First-principles data

Within r²SCAN, an O atom (bonded to 3 In; 2.69 Å from the defect) at an O vacancy holding two H (charge 0; as two H on metals; the missing O was bonded to 2 In and 1 Ga; nearest metals Ga at 1.8 Å, In at 2.3 Å, Zn at 2.8 Å, In at 2.9 Å and Zn at 3.5 Å) in non-crystalline InGaZnO4 formed by cooling at 270 kelvin per picosecond (remark: not checked against measurements; a learned potential made the glass; includes a lasting rearrangement of the glass; with the core hole its sign may differ) is found to have an initial-state O 1s binding-energy shift (relative to its element's mean in the defect-free film) of 0.00 eV and an initial-state O 1s binding-energy shift (relative to the same atom without the defect) of 0.02 eV.